Computed values

Within r2SCAN meta-GGA, GeTc3 (space group P63/mmc) (remark: the magnetic order is undecided) is found to have a maximum local magnetic moment of 0.46 Bohr magnetons, a spontaneous magnetization of 0.00 T, a magnitude of the spin polarization at the Fermi level of 0.00 % and a ferromagnetic stabilization energy relative to the lowest competing magnetic order of -3 meV per magnetic atom. RbZrTi4NbSi10As2 (space group Pmmn) was studied in r2SCAN meta-GGA, where its atomic volume equals 17 Å3/atom. SnO2 (tin dioxide) (space group Pbcn) was studied in HSE06 hybrid DFT, where its calculated smallest direct gap equals 3.16 eV, its calculated Eg^SOC equals 3.16 eV, its calculated density equals 7.01 g/cc and its signed distance to the hull of all other phases (positive above) equals 17 meV per atom. Experimentally, SnO2 (P42/mnm) has a band gap of 3.5 eV (n-type electrode). Experimentally, SnO2 (rutile, P42/mnm) has a band gap of 3.54 eV (298 K, direct). Experimentally, SnO2 (tetragonal, P42/mnm) has a density of 7 g/cm³. the As2NiO6(2-1-12) surface (space group P-31m) was studied in r2SCAN meta-GGA, where its surface energy γ equals 1.2 J/m². Within r2SCAN meta-GGA, the Cu12Si(110) surface (space group Im-3) is found to have a surface energy γ of 1.6 J/m². LiMgOF (space group Pnma) was studied in r2SCAN meta-GGA, where its calculated density equals 2.94 g/cc, its signed distance to the hull of all other phases (positive above) equals 138 meV per atom and its cohesive energy of the solid equals 4.69 eV/atom. Within r2SCAN meta-GGA, CuMgS3Y (space group Pnma) is found to have a calculated density of 4.14 g/cc, a signed distance to the hull of all other phases (positive above) of 53 meV per atom and a cohesive energy of the solid of 4.67 eV/atom. the AlAu(100) surface (space group P212121) was studied in r2SCAN meta-GGA, where its E_vac − EF equals 4.4 eV. Within HSE06 hybrid DFT, LuHfTaO6 (space group Pna21) is found to have a net spin moment of 0.0 μB per atom. Ca3CdO4 (space group Pm-3m) was studied in r2SCAN meta-GGA, where its bulk elastic modulus equals 123 GPa. Within HSE06 hybrid DFT, CuMn15Se15At (space group Cm) is found to have a calculated density of 4.54 g/cc and a signed distance to the hull of all other phases (positive above) of 27 meV per atom. Within r2SCAN meta-GGA, the Co3Cu2Hf3Sb3Sc2Sn2(0001) surface (space group R3m) (ISPIN = 1) (remark: may be polar) is found to have a surface energy γ of 1.6 J/m². Within r2SCAN+rVV10, AgBHg2S4 (space group Pmn21) is found to have a net spin moment of 0.0 μB per atom. Within the study of a defect (r2SCAN, against HSE06's band edges, with one trapped carrier's self-interaction removed), the Li(Mg) defect in AlLiMg2Te4 (space group I-42m) is found to have a ΔHf of the defect at EF = E_VBM + Eg/2 in its most favorable growth limit of -0.08 eV. Ca5O18Os3Y4 (space group Pc) was studied in r2SCAN meta-GGA, where its maximum local magnetic moment equals 1.36 Bohr magnetons, its spontaneous magnetization equals 0.00 T and its ferromagnetic stabilization energy relative to the lowest competing magnetic order equals -15.1 meV per magnetic atom. Within HSE06 hybrid DFT, InNZr4 (space group P2/m) is found to have a calculated band gap of 0.0 eV. GeTe (germanium telluride) (space group P-31c) was studied in optB86b-vdW, where its E_f equals -0.1 eV/atom. In experiments on GeTe (R3m), the formation enthalpy is -7.8 kcal/mol, or -0.169 eV/atom (298 K). O53Ti25W (space group C2) was studied in r2SCAN+U, where its E_f equals -3.2 eV/atom. Within HSE06 hybrid DFT, Cs3LaS6SnTh (space group P6322) is found to have a calculated smallest direct gap of 2.87 eV. KScPt3 (space group P4mm) was studied in r2SCAN+rVV10, where its calculated density equals 8.96 g/cc, its signed distance to the hull of all other phases (positive above) equals 76 meV per atom, its cohesive energy of the solid equals 5.52 eV/atom and its density of states at the Fermi level equals 0.68 per eV per atom. F7NbPb (space group Pa-3) was studied in r2SCAN meta-GGA, where its net spin moment equals 0.0 μB per atom. the InO24Sn7Sr8(100) surface (space group P-1) was studied in r2SCAN meta-GGA, where its surface energy γ equals 1.2 J/m². Within r2SCAN meta-GGA, PdPt2Si (space group Pnma) is found to have a calculated density of 14.79 g/cc, a signed distance to the hull of all other phases (positive above) of 36 meV per atom, a cohesive energy of the solid of 5.60 eV/atom and a density of states at the Fermi level of 0.24 per eV per atom. Within r2SCAN+rVV10, O7Ti2Tl6 (space group R-3) is found to have an atomic volume of 18 Å3/atom.